## (110)-oriented Si with H surface termination, band of the bend of SiH bonded to Ge and two Si (2 modes per cell) at the reacting site before the step H* + H* → H2(g) (at two bonded surface atoms (Ge-H and Ge-H)), 1.3 nm² cell
r2SCAN+rVV10 results
intensity-weighted ⟨ν̃_harm⟩: 631 1/cm
vibrational wavenumber in the harmonic approximation with hydrogen exchanged for deuterium: 476 1/cm